{"formula": "NbW2MoSe8", "sg": "Pmm2", "xc": "rev-vdW-DF2", "lattice constant a [Å]": 3.342, "cell length b [Å]": 12.96, "cell length c [Å]": 5.788, "calculated density [g/cm³]": 7.872, "average nearest-neighbor distance ⟨dNN⟩ [Å]": 2.549}